Computed values

According to DFT (r2SCAN), a neutral vanadium vacancy (Vac_V) in tantalum niobium vanadium carbide (Ta2Nb3VC3) (P3m1, trigonal) (36 atoms per supercell) has a density of states N(E) averaged over approximately EF ± 0.4 eV of 0.431 states/eV per atom.

At the DFT (r2SCAN) level, CoNi5 intermetallic (Amm2, orthorhombic) shows a density of states N(E) averaged over approximately EF ± 0.4 eV of 1.258 states/eV per atom, a spin polarization around the Fermi energy of -76.54 % and a maximum site-projected spin moment of 2.035 μ_B.

At the hybrid DFT (HSE06) level, a neutral In vacancy (next to 3 Ag, 5 Au and 4 In) in Au5Ag4In3 (Cm) (36-atom cell) shows a density of states N(E) averaged over approximately EF ± 0.4 eV of 0.234 states/eV per atom.

At the vdW-DF-C09 level, Cd substituting for Au in Co2AuSi4 (R-3m) (1 in 4) shows a density of states N(E) averaged over approximately EF ± 0.4 eV of 0.369 states/eV per atom.